Calculated properties

HSE06 gives S on O's site next to interstitial H in monoclinic HfO2 (P21/c) (on the O site with 3 Hf neighbours at a mean 2.08 Å, net spin 1 μB at charge 0 and 0 μB at charge -1) (remark: one charge is never the lowest (negative U); such values missed their lab check) a PL FWHM (0 K, electron capture, initial charge 0) of 0.61 eV.
HISS predicts that a vacancy–Mg defect pair (Va$_\text{Si}$–Mg$_\text{Si}$) in 4H-carborundum (P6$_{3}$mc, #186) (Si(k) and Si(k) sites, total magnetization 0 μ_B (q = 0) and 1 μ_B (q = -1), metastable structure at q = 0) (remark: the same atoms are lower as another defect; may be a broken-symmetry spin state; such values missed their lab check) has a PL FWHM (0 K, electron capture, initial charge 0) of 0.45 eV.